First-principles data

## freestanding ZnO thin film with (110) surfaces and 10 cation layers derived from the Fm-3m rocksalt structure, 2×2 in-plane cell, uptake of 3 H2O per face per 51 Å²
LDA on r2SCAN+rVV10 geometries results
remark: not checked against measurements; sensitive to the arrangement of H
absolute difference in E_vac between the top and bottom surfaces: 0.00 eV

## a free-standing (-101) film of 8 cation layers cut from monoclinic (P21/c) HfO2, with 3 H2O taken up on each face per 35 Å² cell
r2SCAN+rVV10 results
remark: not checked against measurements; sensitive to the arrangement of H
absolute difference in E_vac between the top and bottom surfaces: 0.01 eV